* the gas-phase reaction Zr(NH2)3(NMe2) → Zr(NH2)2(NMe2) + NH2: a collision-limit estimate on PBE0-D3(BJ) (remark: not checked against measurements) upper bound on log10(k∞/s⁻¹) at 200 °C -26.0, upper bound on log10(k∞/s⁻¹) at 300 °C -18.4, upper bound on log10(k∞/s⁻¹) at 400 °C -13.1